Computed values

Cd₂Cs₂SSe₂ in C2/m, biaxially strained by +2% in the (100) plane | GW (G0W0@r2SCAN) | calculated VBM–CBM gap: 2.7 eV
c-ZrO₂ | hybrid DFT (HSE06) | calculated VBM–CBM gap: 5.0 eV; vs lab value: band gap 5.8 eV (cubic fluorite, indirect)